Calculations on the reaction [Ru(H2O)6]³⁺ + C2H4NO2⁻ ⇌ [Ru(C2H4NO2)(H2O)4]²⁺ + 2 H2O in aqueous solution (ligand, in any protonation state: glycinate) with ωB97M-V/C-PCM//B3LYP-D4 with no outer waters (remark: the same calculation in ωB97M-V/SMD missed its lab check) yield a base-10 logarithm of the binding constant K at 25 °C of 39.0.
Calculations on aqueous complex formation ([Co(H2O)6]^2+ + H2PO2^- = [Co(H2PO2)(H2O)5]^+ + H2O) (ligand, in any protonation state: hypophosphite) with PBE0-D3(BJ)/SMD//B3LYP-D4 with no outer waters (remark: the same calculation in ωB97M-V/SMD missed its lab check; the method's mean absolute error on like measurements is 8.8 log units) yield a base-10 logarithm of the binding constant K at 25 °C of 6.6.